First-principles data

LDA gives a (001)-oriented Ca1 Mo1 O4 surface [#88] (13.8 Å slab) a ⟨dNN⟩ of 1.863 Å, a film thickness t from the outermost nuclear positions of 12.85 Å and a shortest nearest-neighbor distance of 1.741 Å.
PBEsol predicts that C1 Hf5 P4 [#87] has a near-Fermi-level density of states (DOS, window half-width ≈ 0.4 eV) of 0.350 states/eV per atom.
PBEsol predicts that a (100)-oriented ordered InTe0.5S0.5 surface [#31] (8.4 Å slab) has a ⟨dNN⟩ of 2.641 Å, a film thickness t from the outermost nuclear positions of 7.457 Å and a shortest nearest-neighbor distance of 2.402 Å.
rev-vdW-DF2 gives a Br substitutional on Se (site 2 of 3) in Pt1 Se1 Te1 [#8] (site fraction 1/9) (remark: doubtful: it includes the strain energy of another functional's geometry) a substitutional energy of 0.22 eV.
PET-MAD-S 1.6 (machine-learned potential) gives a neutral P monovacancy in ordered InP0.5As0.5 [#115] (32-site supercell, all Δμ = 0 relative to the elemental phases) an E_form of 2.62 eV.
LDA predicts that an isolated sheet of 6H-PbI2 (2-layer-thick film) has a valence band maximum below the vacuum level of 6.47 eV.
PBE+U predicts that a (100)-oriented ordered Zr0.5Ti0.5O2 surface [#31] (7.9 Å slab) has a CBM depth below vacuum of 3.14 eV.
PET-MAD-S 1.6+D3(BJ) (machine-learned potential) predicts that a neutral Sb antisite on the Ga site (site 2 of 3) in ordered Ga0.5Al0.5Sb [#6] (24-site supercell, all Δμ = 0 relative to the elemental phases) has an E_form of 1.68 eV.
r2SCAN predicts that the (11-20) surface of delta-WN [P-6m2] (11.5 Å film) has a near-Fermi-level density of states (DOS, window half-width ≈ 0.2 eV) of 0.451 states/eV per atom.
PBE+D3(BJ) gives InGaS2 [R3m] an a of 3.724 Å, a length of lattice vector c of 23.70 Å, a D_calc of 4.353 g cm⁻³, a ⟨dNN⟩ of 2.442 Å and a mean spacing of neighbouring layers of 7.900 Å.
PBE+D3(BJ) gives ordered CsPbI0.5Br2.5 [#139] a CBM effective mass of 0.20 mₑ.
rSCAN predicts that a neutral Sb monovacancy in Na3 O3 Sb1 [#217] (simulation box of 28 atoms) has a total spin magnetic moment of the cell of 3 Bohr magnetons and a highest spin moment of any atom of 0.721 Bohr magnetons.
r²SCAN+rVV10 gives Al1 Sb1 V6 [#200] a near-Fermi-level density of states (DOS, window half-width ≈ 0.4 eV) of 1.120 states/eV per atom.
PBE gives a neutral Li interstitial in ScInSi2O7 [C2] (33-atom cell) (remark: doubtful) a highest spin moment of any atom of 0.364 Bohr magnetons.
LDA predicts that an isolated sheet of Hf1 Se6 Ta1 Zr1 [#149] (2-layer-thick film) has a calculated VBM–CBM gap of 0.00 eV.
PBE+D3(BJ) predicts that a (010)-oriented orthorhombic ZnSiN2 surface [#33] (12.6 Å slab) has a CBM depth below vacuum of 3.40 eV.
rev-vdW-DF2 predicts that an isolated sheet of Mo1 Re1 S4 [#9] (2-layer-thick film) has a work function of 4.60 eV.
MACE-MPA-0 (machine-learned potential) gives a Sn substitutional on As (site 2 of 2) in As1 Ti1 [#194] (site fraction 1/16) a substitutional energy of 1.32 eV.
PBE gives a neutral Zn monovacancy (site 2 of 4) in Mg1 O3 Zn2 [#8] (simulation box of 36 atoms) a total spin magnetic moment of the cell of 1.999 Bohr magnetons and a highest spin moment of any atom of 0.248 Bohr magnetons.
PBEsol gives a (110)-oriented zinc-blende InBi surface (11.8 Å slab) a valence band maximum below the vacuum level of 4.13 eV.
LDA gives ordered GaSe0.5S0.5 [#187] a calculated maximum bandgap in the neighbourhood of the Fermi energy of 0.746 eV and a calculated E_LUMO − E_HOMO of 0.746 eV.
LDA predicts that a neutral As antisite on the Os site in marcasite-type OsAs2 (simulation box of 24 atoms) has a calculated E_LUMO − E_HOMO of 0.000 eV.
r2SCAN gives ordered CdS0.5Se0.25Te0.25 [#8] a hole conductivity effective mass (directional harmonic mean) of 0.332 mₑ.
r2SCAN gives ordered VTa0.5Nb0.5O4 [#21] a mean interatomic distance between tantalum and its 6 nearest neighbouring atoms of 1.983 Å.
PBE gives a neutral native Te interstitial in Cd1 Hg1 Te3 Zn1 [#44] (simulation box of 30 atoms) a largest displacement magnitude among host-lattice atoms of 1.029 Å.
r²SCAN+rVV10+SOC predicts that an isolated sheet of Bi1 Sb1 Te3 [#10] (1L) (remark: doubtful: it includes the strain energy of another functional's geometry) has a formation energy of -0.09 eV per atom.
MACE-MPA-0 (machine-learned potential) gives B4 Sc1 Ta1 [#47] a B0 of 259 GPa.
rVV10 predicts that a thin film exposing the (110) face of Ca1 Cd2 La1 (~11 Å thick, outermost Ca replaced by Y) has a near-Fermi-level density of states (DOS, window half-width ≈ 0.2 eV) of 1.026 states/eV per atom.
PBE+D3(BJ) predicts that Ta substituting for Sn in SnSSe [P-3m1] (under -0.8% of biaxial strain in the (0001) plane (on the ordered crystal's own axes), 12.5% Ta) (remark: doubtful: the moment doesn't fit the electron count, so bands are partly filled on this k-mesh) has a total spin magnetic moment of the cell of 0.555 Bohr magnetons and a highest spin moment of any atom of 0.158 Bohr magnetons.
r2SCAN predicts that a (100)-oriented Ag3 Al1 surface [#59] (4.6 Å slab) has a ⟨dNN⟩ of 2.779 Å, a film thickness t from the outermost nuclear positions of 2.436 Å and a shortest nearest-neighbor distance of 2.771 Å.
PBE predicts that a (010)-oriented Al1 As1 In2 Sb2 surface [#44] (13.3 Å slab) (remark: doubtful: it includes the strain energy of another functional's geometry) has a surface formation energy of 0.39 J/m2.
PBEsol predicts that a neutral Mg-on-Sn antisite in MgSnN2 [R3m] (28-atom cell) has a total spin magnetic moment of the cell of 2 Bohr magnetons and a highest spin moment of any atom of 0.562 Bohr magnetons.